Calculated properties

According to PBEsol, monoclinic Au2SrBa3O4I2 [Cm, No. 8] (remark: doubtful) has an average electron effective mass of 0.60 m_e.
According to PBEsol+D3, hexagonal CdCaOSe [P63mc, No. 186] has an average electron effective mass of 0.18 m_e.
At the r2SCAN level, orthorhombic Ga2BP3 [Cmc21, No. 36] shows an average electron effective mass of 0.30 m_e.
According to r2SCAN, monoclinic CdMg3O2S2 [C2, No. 5] has an average electron effective mass of 0.27 m_e.
According to HSE06, monoclinic ZnAg2GeSe2S2 [C2, No. 5] has an average electron effective mass of 0.15 m_e.
According to PBEsol, monoclinic AlGaB2N4 [Cm, No. 8] has an average electron effective mass of 0.44 m_e.
According to LDA, orthorhombic AlGa2As3 [C2221, No. 20] has an average electron effective mass of 0.06 m_e.
At the TASK level, triclinic N2IBrCl2 [P-1, No. 2] (remark: doubtful) shows an average electron effective mass of 2.58 m_e.
According to BLYP+D3, rhombohedral ZnHg2Mg2Se5 [R3m, No. 160] has an average electron effective mass of 0.06 m_e.
At the SOGGA11 level, monoclinic Na2CsSbSeS3 [Cm, No. 8] shows an average electron effective mass of 1.99 m_e.
At the SOGGA level, trigonal lithium indium disulfide [P3m1, No. 156] shows an average electron effective mass of 0.55 m_e.
According to PBEsol, tetragonal Li7O2I3 [I4/mmm, No. 139] has an average electron effective mass of 0.86 m_e.